Calculated properties

Calculations on the NO adsorbate on Ru(10-15) with detailed balance with unit sticking on optB88-vdW//rev-vdW-DF2 (remark: the same calculation in rev-vdW-DF2 missed its lab check on binding energies) yield a log10 k_des(200 °C) in s⁻¹ of -15.7, a log10 k_des(300 °C) in s⁻¹ of -10.0 and a log10 k_des(400 °C) in s⁻¹ of -6.0.

Calculations on the CH3CCH adsorbate on Mo(321) with detailed balance with unit sticking on optB88-vdW//rev-vdW-DF2 (remark: the same calculation in rev-vdW-DF2 missed its lab check on binding energies) yield a log10 k_des(200 °C) in s⁻¹ of -20.3, a log10 k_des(300 °C) in s⁻¹ of -13.8 and a log10 k_des(400 °C) in s⁻¹ of -9.2.